DFT results

DFT (LDA) run on SrSi4O9 (P-6c2) finished: reflectance at 58.4 nm by TDDFT = 10.2 %, reflectance at 30.4 nm by TDDFT = 1.03 %, depth of absorption at 58.4 nm by TDDFT = 7.2 nm, depth of absorption at 30.4 nm by TDDFT = 21.5 nm